Formula  System  Method  Result
2×1 reconstruction of the clean Ge(001) surface  reaction PH3(g) → PH2* + H* (dissociative adsorption; PH2 goes to the Si atom and H to the Ge atom) at the two atoms of one dimer (bare Ge and bare Si), 2.56 nm² cell  r2SCAN+rVV10  P-Si bond length of the newly formed bond in the product 2.27 angstrom; H-Ge bond length of the newly formed bond in the product 1.54 angstrom
hydrogen-passivated silicon (110) surface outside the reaction site  reaction PH2C(CH3)3(g) → PH2* + C(CH3)3* (dissociative adsorption) at two bonded surface atoms (bare Si and bare Si), 1.25 nm² cell  r2SCAN+rVV10  P-Si bond length of the newly formed bond in the product 2.29 angstrom; C-Si bond length of the newly formed bond in the product 1.97 angstrom
2×1 reconstruction of the clean Si(001) surface  reaction PH3(g) → PH2* + H* (dissociative adsorption; PH2 goes to the Si atom and H to the As atom) at the two atoms of one dimer (bare Si and bare As), 2.36 nm² cell  r2SCAN+rVV10  P-Si bond length of the newly formed bond in the product 2.26 angstrom; H-As bond length of the newly formed bond in the product 1.51 angstrom
clean 2×1-reconstructed Si(001) surface with one Ga atom at the nearest like surface site to which the reaction site is not bonded  reaction PH3(g) → PH2* + H* (dissociative adsorption) at the two atoms of one dimer (bare Si and bare Si), 2.36 nm² cell  r2SCAN+rVV10  P-Si bond length of the newly formed bond in the product 2.27 angstrom; H-Si bond length of the newly formed bond in the product 1.49 angstrom
4H-SiC(11-20), otherwise H-terminated  reaction PH3(g) → PH2* + H* (dissociative adsorption; PH2 goes to the Si atom and H to the C atom) at two bonded surface atoms (bare Si and bare C), 1.07 nm² cell  r2SCAN+rVV10  P-Si bond length of the newly formed bond in the product 2.28 angstrom; H-C bond length of the newly formed bond in the product 1.10 angstrom
clean Si(001)-2×1, with one P atom in the nearest like top site that isn't bonded to the site  reaction PH3(g) → PH2* + H* (dissociative adsorption) at the two atoms of one dimer (bare Si and bare Si), 2.36 nm² cell  r2SCAN+rVV10  P-Si bond length of the newly formed bond in the product 2.27 angstrom; H-Si bond length of the newly formed bond in the product 1.49 angstrom